Simulation summary

## Ag2GeTe2S [Cmc21]
r2SCAN+rVV10 and r2SCAN results
remark: signs depend on the cell's orientation
piezoelectric stress coefficient e15: -0.14 C/m2
piezoelectric stress coefficient e24: 0.05 C/m2
piezoelectric stress coefficient e31: -0.06 C/m2
piezoelectric stress coefficient e32: -0.25 C/m2
piezoelectric stress coefficient e33: -0.38 C/m2

## triclinic BOS [P1, No. 1]
r2SCAN + SOC results
remark: The undoped crystal's own electrons and holes change the coefficient by 10 μV/K or more up to 10¹⁸ per cm³ at 900 K, and the second set's often at heavier doping and lower temperature too. Those values hang on the gap, and on giving electrons and holes the same relaxation time. r2SCAN usually makes a gap too narrow. HSE06 gives these bands a gap of 2.17 eV
S_undoped(900 K): -474 μV K⁻¹